DFT results

Task: estimate the HSE06 (partly with r2SCAN force constants) + T-matrix and Boltzmann transport result for Fe at the Si position (FeSi) in beta-SiC (charge -1, 5 unpaired electrons, no free-carrier scattering, 1e20 defects/cm³) (remark: the same calculation in r2SCAN missed its lab check on dopants that give free carriers; the defect's scattering is probably a little low; leaves out scattering by the defect's spin or reorientation; may not be converged in the phonon mesh).
Answer: reduction in lattice thermal conductivity at room temperature 50 % and 1/κ_defective − 1/κ_pristine at room temperature 1.8 m K/kW

Q: What does r2SCAN-D4/SMD//B3LYP-D4 with 12 explicit outer waters give for the aqueous equilibrium [Cu(H2O)6]²⁺ + C5H5N ⇌ [Cu(C5H5N)(H2O)4]²⁺ + 2 H2O (ligand, in any protonation state: pyridine) (remark: the same calculation in ωB97M-V/SMD missed its lab check; the method's mean absolute error on like measurements is 1.9 log units)?
A: The log K for binding at 25 °C is 7.0.

Q: What does r2SCAN give for an O atom (bonded to 3 In; to 4 In without the defect; 2.53 Å from the defect) at an O vacancy holding one H (charge -1; as H on metal; the missing O was bonded to 3 In and 1 Ga; nearest metals Ga at 1.6 Å, In at 2.3 Å, In at 2.6 Å, In at 3.0 Å and In at 3.6 Å) in amorphous In-Ga oxide (In:Ga = 3:1) (remark: not checked against measurements; a learned potential made the glass; it may ionize in a larger cell; metals trap two of the electrons, and in HSE06 such forms are almost never as stable as charge +1; without the cell's charged background, about 0.2 eV higher per unit of positive charge; with the core hole its sign may differ)?
A: The initial-state O 1s binding energy relative to the average for oxygen in the defect-free film is -0.45 eV and the defect-induced initial-state shift in the O 1s binding energy of the same atom is -0.54 eV.

Task: estimate the transition-state theory on ωB97M-V//PBE0-D3(BJ) result for the gas-phase reaction Ti(NHtBu)4 → Ti(NH2)(NHtBu)3 + Me2C=CH2 (remark: not checked against measurements).
Answer: log10(k∞/s⁻¹) at 200 °C -17.3, log10(k∞/s⁻¹) at 300 °C -12.0 and log10(k∞/s⁻¹) at 400 °C -8.2

Q: What does transition-state theory on ωB97M-V//PBE0-D3(BJ) give for the gas-phase reaction BMe2(iPr) → BHMe2 + propene (remark: not checked against measurements)?
A: The log10(k∞/s⁻¹) at 200 °C is -3.2, the log10(k∞/s⁻¹) at 300 °C is -0.5 and the log10(k∞/s⁻¹) at 400 °C is 1.4.

Q: What does PBEsol ΔSCF on r2SCAN+rVV10 geometries give for a surface Hf atom (bonded to 6 O, and to N of the adsorbate; 3.3 Å below the adsorbate-free surface's top heavy atom) beside intact adsorbed N2O on amorphous HfO2 with 6.7 OH groups/nm² (coverage 0.84 per nm²) (remark: its lab check passed, but had no case like this; one small patch, and a learned potential made the glass; its calibration, in a metal, may not carry over; less sure for a transition metal in a compound)?
A: The Hf 4f7/2 binding energy (referenced to the vacuum level of the adsorbate-free surface, calibrated to one measured line) is 20.50 eV.

Task: estimate the r2SCAN result for P on O's site in InGaZnO4 [P2/m] (Ga and Zn ordered in rows, charge -1, Cs symmetry) (remark: the structure may be metastable in r2SCAN).
Answer: P–Zn bond length at the defect 2.158 Å and net spin magnetic moment 0 Bohr magnetons

Task: estimate the r2SCAN + Boltzmann transport with a constant relaxation time result for SrAg2Ge2 [I4/mmm] (r2SCAN structure) (remark: this method missed its lab check on Hall coefficients for a constant mean free path; a component's sign depends on the scattering that is assumed).
Answer: ordinary R_H at 295 K (H ∥ a, low-field limit, negative if electron-like) -0.826 ×10⁻¹⁰ m³/C, low-field ordinary R_H (295 K, H ∥ c) -0.758 ×10⁻¹⁰ m³/C and ordinary Hall coefficient R_0 in the weak-field limit at 295 K, averaged over directions (negative for electron-like carriers) -0.804 ×10⁻¹⁰ m³/C

Task: estimate the PBEsol result for the band of the rock of NH2 bonded to Si (3 modes per cell) at the reacting site before the step N-H* + SiMe3(NMe2) → N-SiMe3* + HNMe2 on dimerized Si(100)-(2×1) slab with one Si–NH2 and one Si–H bond per dimer (all Si–NH2 on the same side of the row) (1.2 nm² cell).
Answer: harmonic vibrational frequency (intensity-weighted average) 828 1/cm

Q: What does r2SCAN+rVV10 give for wurtzite ZnO containing 66.7 at.% magnesium relative to total cations ((0001) film at -1% biaxial strain, one quasi-random Mg32Zn16O48 cell, uniform polarization reversal through the layered hexagonal structure)?
A: The P_sp (half the switching charge along c) is 83.2 μC/cm2, the anion switching displacement relative to the cations (mean) is 1.214 Å and the Z* of an anion averaged over its travel is -1.99 e.

Task: estimate the RPBE on r2SCAN geometries result for vacancy-mediated migration of Ag in TiN [Fm-3m, No. 225] (on Ti's site, paired with a vacancy of Ti) (remark: not checked against measurements).
Answer: E_b(solute–vacancy), with E_b > 0 for attraction 0.04 eV

Q: What does CCSD(T)//ωB97X-D3(BJ) give for the gas-phase dissociation SiH3(iBu) → SiH3 + iBu (remark: not checked against measurements)?
A: The energy required to break the bond at T = 0 K is 3.61 eV.